Computed values

With PBEsol, we obtain for complex of one Al atom on an W site and one W vacancy in WAl5 in P6_322 (remark: the same calculation in r2SCAN missed its lab check on diffusion in compounds; its lowest form is Al vacancy plus 2 × Al on W's site) an effective defect formation energy in the stoichiometric compound at 300 °C of 3.28 eV.

Calculations on the Al vacancy on Al-terminated Cmmm Al2Ti(001) (ideal cut, lowest-energy termination, with the a axis shorter than b) with RPBE (remark: not checked against measurements; this ideal face wouldn't be stable in equilibrium) yield an effective formation energy with chemical potentials set by the stoichiometric bulk crystal at 300 °C of 0.50 eV.

With RPBE, we obtain for Ir_ad on Ir/Si-terminated IrSi(010) (MnP type) (ideal cut) (remark: not checked against measurements; the perfect crystal would probably distort at 0 K; this ideal face wouldn't be stable in equilibrium; the crystal distorts easily, so it may depend on the cell; may not be converged with the cell's size) an effective formation energy with chemical potentials set by the stoichiometric bulk crystal at 300 °C of -0.01 eV.

Calculations on the Al adatom on Al/Zr-terminated L12 Al3Zr(111) (ideal cut) with RPBE (remark: not checked against measurements) yield an effective formation energy with chemical potentials set by the stoichiometric bulk crystal at 300 °C of 0.87 eV.

Calculations on the Si adatom on Si-terminated C54 TiSi2(111) (ideal cut, with a the shortest axis and c the longest) with r2SCAN (remark: not checked against measurements; another, rearranged cut of this plane is lower) yield an effective formation energy with chemical potentials set by the stoichiometric bulk crystal at 300 °C of 0.35 eV.

Calculations on the Hf vacancy on Hf/Si-terminated FeB-type HfSi(110) (ideal cut) with RPBE (remark: not checked against measurements; another, rearranged cut of this plane is lower; this ideal face wouldn't be stable in equilibrium) yield an effective formation energy with chemical potentials set by the stoichiometric bulk crystal at 300 °C of -0.20 eV.

Calculations on Al vacancy in Al3Ta in I4/mmm (D022 structure) with RPBE (remark: the same calculation in r2SCAN missed its lab check on diffusion in compounds) yield an effective defect formation energy in the stoichiometric compound at 300 °C of 1.34 eV.

Calculations on the V adatom on Al/V-terminated D022 Al3V(112) (ideal cut) with PBEsol (remark: not checked against measurements; its lowest form is V on Al's site plus Al adatom; uses lower magnetic states in which it wasn't relaxed; this ideal face wouldn't be stable in equilibrium) yield an effective formation energy with chemical potentials set by the stoichiometric bulk crystal at 300 °C of 1.67 eV.

With PBEsol, we obtain for the Li vacancy on Al/Li-terminated L12 Al3Li(110) (top atoms shifted to the lowest form found in the cut's own cell) (remark: not checked against measurements; this form of the face wouldn't be stable in equilibrium) an effective formation energy with chemical potentials set by the stoichiometric bulk crystal at 300 °C of 0.58 eV.

With r2SCAN, we obtain for the Si adatom on Ni-terminated δ-Ni2Si(100) (ideal cut, lowest-energy termination) (remark: not checked against measurements) an effective formation energy with chemical potentials set by the stoichiometric bulk crystal at 300 °C of 0.57 eV.

With r2SCAN, we obtain for a single zirconium atom adsorbed on the Si/Zr-terminated (001) face of ZrSi in the CrB structure (ideal cut) (remark: not checked against measurements; its lowest form is Zr on Si's site plus Si adatom; uses lower magnetic states in which it wasn't relaxed; this ideal face wouldn't be stable in equilibrium) an effective formation energy with chemical potentials set by the stoichiometric bulk crystal at 300 °C of 1.65 eV.

Calculations on Al_ad on Al/Ru-terminated RuAl(110) (CsCl type) (ideal cut) with PBEsol (remark: not checked against measurements; uses lower magnetic states in which it wasn't relaxed) yield an effective formation energy with chemical potentials set by the stoichiometric bulk crystal at 300 °C of 0.33 eV.